| formula | space group | case | functional | result |
|---|---|---|---|---|
| Ga₄SSe₂Te | P3m1, no. 156 | biaxial ε_∥ = -4.5%, (0001) plane | GW (G0W0@PBE) | calculated band gap 0.82 eV |
| chalcopyrite zinc silicon arsenide | I-42d, no. 122 | biaxial ε_∥ = -3%, (100) plane | GGA-PBEsol | mean electron effective mass 0.34 m_e |